Calculated properties

Within TASK, near-interface oxygen vacancy in a-Al2O3/a-InGaZnO4 (0.7 Å into the amorphous InGaZnO4 from interface 2, at a site bonded to 1 Al + 1 Ga + 1 In) (remark: one site in one model; the glass itself may hold the carrier; not converged with the cell's size; a lower structure may be missing; the same calculation in HSE06 missed its lab check) is found to have a thermodynamic transition level ε(+2/0) relative to the valence band maximum of amorphous InGaZnO4 of 2.21 eV.

Within TASK, O interstitial near the amorphous SiO2/amorphous InGaZnO4 interface (2.9 Å into the amorphous InGaZnO4 from interface 2, bonded to 2 O + 1 Zn at charge +2, bonded to 1 In + 1 Si + 2 Zn at charge -2) (remark: one site in one model; one charge is only metastable; the glass itself may hold the carrier; its depth differs with its charge; the same calculation in HSE06 missed its lab check) is found to have a thermodynamic transition level ε(+2/+1) relative to the valence band maximum of amorphous InGaZnO4 of -0.53 eV.